First-principles data

Calculations on Mn2Ti2Sb2O11 in #12 with PBE+U yield a lattice constant a of 14.71 Å, a lattice constant b of 3.740 Å, a lattice constant c of 10.28 Å and a β of the conventional cell of 133.5 °.